Computed values

Crystal & Case & Functional & Remark & Segregation energy of dysprosium relative to the middle of the film, negative if favourable [eV per Dy] \\
\hline
a free-standing (101) film of 6 cation layers cut from anatase (I41/amd) TiO2 & 2×1 cell, bare, doped with 2 Dy for Ti and 1 O vacancy per 39 Å² cell, dopants in the second cation layer & PBEsol on r2SCAN+rVV10 geometries & the same calculation in r2SCAN+rVV10 missed its lab check & -0.172 \\